With DFT (r2SCAN), we obtain for orthorhombic LiAlSnSe$_{4}$ [Imma] an onset of strong absorption (10 per μm) of 2.785 eV, a reflectance at 589 nm of 24.47 %, a refractive index at 589 nm of 2.933, an extinction coefficient at 589 nm of 0.253, a refractive index at 193 nm of 1.987 and an extinction coefficient at 193 nm of 2.425. Calculations on MgAs4 [P21/c] with GW (G0W0@r2SCAN) yield an onset of strong absorption (10 per μm) of 2.112 eV, a reflectance at 589 nm of 35.70 %, a refractive index at 589 nm of 3.910, an extinction coefficient at 589 nm of 0.464, a refractive index at 193 nm of 1.639 and an extinction coefficient at 193 nm of 2.572. With N12-SX, we obtain for monoclinic MgBeGe$_{2}$P$_{4}$ [C2] an onset of strong absorption (10 per μm) of 2.950 eV, a reflectance at 589 nm of 27.87 %, a refractive index at 589 nm of 3.237, an extinction coefficient at 589 nm of 0.001, a refractive index at 193 nm of 2.109 and an extinction coefficient at 193 nm of 2.847. Calculations on Si3GeO8 [P-4] with DFT (r2SCAN) yield an onset of strong absorption (10 per μm) of 7.208 eV, a reflectance at 589 nm of 4.170 %, a refractive index at 589 nm of 1.513, an extinction coefficient at 589 nm of 0.000, a refractive index at 193 nm of 1.714 and an extinction coefficient at 193 nm of 0.016. With HSE12+SOC, we obtain for Ba2SnSiS6 [C2] an onset of strong absorption (10 per μm) of 4.290 eV, a reflectance at 589 nm of 14.53 %, a refractive index at 589 nm of 2.232, an extinction coefficient at 589 nm of 0.000, a refractive index at 193 nm of 2.727 and an extinction coefficient at 193 nm of 1.128. With DFT (PBEsol), we obtain for wurtzite ZnO [P63mc] an onset of strong absorption (10 per μm) of 2.336 eV, a reflectance at 589 nm of 14.53 %, a refractive index at 589 nm of 2.161, an extinction coefficient at 589 nm of 0.349, a refractive index at 193 nm of 2.067 and an extinction coefficient at 193 nm of 0.542. Experiment gives it a refractive index of 2.029 (wurtzite, 300 K, one of two principal indices). Calculations on monoclinic Sn$_{4}$Se$_{3}$S [Cm] with r2SCAN+rVV10 yield an onset of strong absorption (10 per μm) of 1.395 eV, a reflectance at 589 nm of 51.47 %, a refractive index at 589 nm of 4.928, an extinction coefficient at 589 nm of 2.341, a refractive index at 193 nm of 1.138 and an extinction coefficient at 193 nm of 2.049. Calculations on Al3GaSe2S2Te2 [P1] with DFT (r2SCAN) (remark: doubtful: two programs disagree under PBEsol) yield an onset of strong absorption (10 per μm) of 3.361 eV.